DFT results

r2SCAN run on low-density amorphous structure of InGaZnO4 at 5.53 grams per cubic centimetre, 96 O atoms, no defects, quench #3 (remark: such values missed their lab check; a learned potential made the glass) finished: overall mean magnitude of the ¹⁷O NMR quadrupolar coupling C_Q = 3.93 MHz, ¹⁷O QCC C_Q (mean magnitude over the 54 oxygen atoms coordinated to 3 metal centers) = 4.89 MHz, ¹⁷O QCC C_Q (mean magnitude over the 40 oxygen atoms coordinated to 4 metal centers) = 2.65 MHz
r2SCAN with semicore states run on amorphous phase of In-Ga-Zn-O with 2:1:1 cation stoichiometry, defects: none (remark: such values missed their lab check; a learned potential made the glass) finished: mean absolute ¹⁷O quadrupolar coupling constant C_Q averaged over 7 quenched samples = 3.55 MHz, site-averaged absolute NQCC (C_Q) of O-17, minimum among 7 quenched structures = 3.32 MHz, upper end of the range of mean ¹⁷O C_Q magnitudes across 7 quenched samples = 3.79 MHz, scatter (1σ) of the mean size of the quadrupole coupling C_Q of ¹⁷O (over 7 quenched samples) = 0.18 MHz, mean size of the quadrupole coupling C_Q of ⁶⁷Zn (mean over 7 quenched samples) = 23.4 MHz, mean size of the quadrupole coupling C_Q of ⁶⁷Zn (lowest of 7 quenched samples) = 20.6 MHz